DFT results

o-HfO2 (Pca21, no. 29), fluorine–titanium complex (F_O–Ti_Hf), in its lowest form at each charge; DFT-HSE06 (remark: not checked against measurements); lowest principal value of the elastic dipole (positive if it expands the crystal) (charge +1, Fermi level at the valence band top) -10.6 eV; middle principal value of the elastic dipole (positive if it expands the crystal) (charge +1, Fermi level at the valence band top) -4.7 eV; highest principal value of the elastic dipole (positive if it expands the crystal) (charge +1, Fermi level at the valence band top) -0.5 eV
alpha-Al2O3 (R-3c), Cu on Al's site, in its lowest form at each charge; DD-r2SCAN (remark: the supercell may bias an open shell's anisotropy; not checked against measurements); lowest principal value of the elastic dipole (positive if it expands the crystal) (charge -1, Fermi level at the valence band top) 2.0 eV; middle principal value of the elastic dipole (positive if it expands the crystal) (charge -1, Fermi level at the valence band top) 11.0 eV; highest principal value of the elastic dipole (positive if it expands the crystal) (charge -1, Fermi level at the valence band top) 14.1 eV
wurtzite GaN (P63mc, no. 186), arsenic–vacancy complex (As_N–V_Ga), in its lowest form at each charge; DFT-r2SCAN (remark: not checked against measurements); lowest principal value of the elastic dipole (positive if it expands the crystal) (charge -3, Fermi level at the valence band top) 11.1 eV; middle principal value of the elastic dipole (positive if it expands the crystal) (charge -3, Fermi level at the valence band top) 14.8 eV; highest principal value of the elastic dipole (positive if it expands the crystal) (charge -3, Fermi level at the valence band top) 23.9 eV
diamond cubic Si, calcium in an interstitial position, in its lowest form at each charge; DFT-r2SCAN; lowest principal value of the elastic dipole (positive if it expands the crystal) (charge +1, Fermi level at the valence band top) 13.0 eV; middle principal value of the elastic dipole (positive if it expands the crystal) (charge +1, Fermi level at the valence band top) 13.3 eV; highest principal value of the elastic dipole (positive if it expands the crystal) (charge +1, Fermi level at the valence band top) 13.3 eV
β-Si3N4 (P63/m), Y on Si's site, in its lowest form at each charge; DD-r2SCAN (remark: not checked against measurements); lowest principal value of the elastic dipole (positive if it expands the crystal) (charge -1, Fermi level at the valence band top) 21.0 eV; middle principal value of the elastic dipole (positive if it expands the crystal) (charge -1, Fermi level at the valence band top) 31.4 eV; highest principal value of the elastic dipole (positive if it expands the crystal) (charge -1, Fermi level at the valence band top) 35.5 eV
wurtzite AlN, oxygen–yttrium complex (O_N–Y_Al), in its lowest form at each charge; DD-r2SCAN (remark: not checked against measurements); lowest principal value of the elastic dipole (positive if it expands the crystal) (charge -1, Fermi level at the valence band top) 15.7 eV; middle principal value of the elastic dipole (positive if it expands the crystal) (charge -1, Fermi level at the valence band top) 28.6 eV; highest principal value of the elastic dipole (positive if it expands the crystal) (charge -1, Fermi level at the valence band top) 30.1 eV
beta-Ga2O3 (C2/m), Ta on Ga's site, in its lowest form at each charge; DD-r2SCAN (remark: the supercell may bias an open shell's anisotropy; not checked against measurements); lowest principal value of the elastic dipole (positive if it expands the crystal) (charge +1, Fermi level at the valence band top) 6.1 eV; middle principal value of the elastic dipole (positive if it expands the crystal) (charge +1, Fermi level at the valence band top) 7.6 eV; highest principal value of the elastic dipole (positive if it expands the crystal) (charge +1, Fermi level at the valence band top) 11.6 eV
zinc-blende SiC, oxygen–hydrogen complex (O_C–H_i), in its lowest form at each charge; DFT-r2SCAN (remark: not checked against measurements); lowest principal value of the elastic dipole (positive if it expands the crystal) (charge +1, Fermi level at the valence band top) 1.4 eV; middle principal value of the elastic dipole (positive if it expands the crystal) (charge +1, Fermi level at the valence band top) 1.8 eV; highest principal value of the elastic dipole (positive if it expands the crystal) (charge +1, Fermi level at the valence band top) 13.6 eV